[GAM] trigonal RbCdCrCl6 in P312, titanium-on-chromium substitution (Ti_Cr), 1 in 6: cell spin magnetic moment = 16 μB, largest atomic spin magnetic moment = 3.120 μB
[r2SCAN+D3(BJ)] TaTi2Sn2Se10 in C2/m, sheet, 2 layers: cleavage energy Ecl = 0.37 J m⁻²
[HSE] monoclinic SnSi2N4 in Cc: calculated largest gap near EF = 3.722 eV, calculated energy of the lowest unoccupied state relative to the highest occupied state = 3.722 eV
[GGA-PBEsol] monoclinic CaFeSbO5 in C2/c, neutral interstitial xenon atom (Xe_i), 32-atom cell: cell spin magnetic moment = 0.000 μB, largest atomic spin magnetic moment = 3.654 μB
[OFR2] trigonal HfTi7Zn4N4 in P-3m1, middle pair (remark: doubtful: it includes the strain energy of another functional's geometry): pair interaction energy (negative = attractive) = -0.022 eV
[BEEF-vdW] hexagonal CaCo5 in P6/mmm, hafnium-on-calcium substitution (Hf_Ca), 1 in 6 (remark: doubtful: it includes the strain energy of another functional's geometry): substitution energy E_sub = -1.13 eV
[HSE] orthorhombic SnGe5 in Pmm2, neutral tin-site vacancy (V_Sn), 24-atom cell: density of states N(E) averaged over approximately EF ± 0.4 eV = 0.174 states/eV per atom
[HSE] monoclinic KScTi2O6 in C2/c: enthalpy of formation = -3.10 eV atom⁻¹